DFT-LDA predicts that La3Cu intermetallic in Pnma, no. 62 (under biaxial strain of +1.5% in the (001) plane) has a density of states within about 0.4 eV of the Fermi energy of 1.425 states/eV per atom.